Calculated properties

CuPN2 (Fdd2)
functional: PET-MAD-S 1.6 (machine-learned potential)
mean atomic volume: 9.5 A^3/atom

CsCo2P2 (I4/mmm, no. 139), (100) facet, 5.5 Å film
functional: HSE06
work function: 3.43 eV

SrPdGa2Si (C2, no. 5)
functional: MS-PBEl
mean atomic volume: 19.6 A^3/atom

Mg3BN3 (P4/mmm), (110) surface, 10.9 Å film
functional: HSE06
calculated band gap: 1.50 eV

Rb3NaRu2O8 (P-3m1, no. 164), V_Rb⁰ defect (6-fold site), 42-atom cell
functional: r2SCAN
net magnetic moment of the simulation cell (spin only): 11 Bohr magnetons
largest atomic spin magnetic moment: 0.825 Bohr magnetons

pyrochlore Eu2Hf2O7, V_O⁰ defect (next to 2 Hf), 44-atom cell, from the pure elements
functional: PBEsol
formation energy E_f: 2.12 eV

Sn3S4Se2 (R3, no. 146), freestanding sheet, 2 layers
functional: HSE06+D3
remark: doubtful
E_vac − E_CBM: 4.83 eV

Cd2ZnSeTe2 (Cmc21), (100) surface, 13.2 Å film
functional: sX-LDA
E_vac − E_CBM: 4.10 eV

EuOBr (P4/nmm, no. 129), (100) facet, 9.9 Å film
functional: HSE06
IP: 6.17 eV

Ir2Si (Pnma, no. 62)
functional: TM
calculated band gap: 0.00 eV

Ba2CaPt7B2 (C2/m, no. 12)
functional: PBEsol
density of states within about 0.4 eV of the Fermi energy: 0.238 states/eV per atom

SiO2 (Ibam, no. 72), Ir_Si defect (site 1 of 2), 16.7% Ir
functional: HSEsol
calculated widest gap in the density of states around EF: 2.048 eV
calculated ε(lowest unoccupied) − ε(highest occupied): 2.048 eV
net magnetic moment of the simulation cell (spin only): 1 Bohr magnetons
largest atomic spin magnetic moment: 0.473 Bohr magnetons
experiment: undoped SiO2 (amorphous, fused silica): band gap 9.0 eV (298 K)

Sc8P3Te3S (R-3m, no. 166)
functional: r²SCAN+rVV10
density of states within about 0.4 eV of the Fermi energy: 0.481 states/eV per atom

MgB4 (Pnma), (001) surface, 7.4 Å film
functional: optB86b-vdW
calculated band gap: 0.00 eV

ordered Zr0.4Ti0.6N (Immm, no. 71)
functional: PBEsol
Debye temperature ΘD from the average sound velocity: 793.7 K

α-PbO2-type SnO2, Au_Sn defect, 12.5% Au
functional: mBJ
net magnetic moment of the simulation cell (spin only): 1 Bohr magnetons
largest atomic spin magnetic moment: 0.384 Bohr magnetons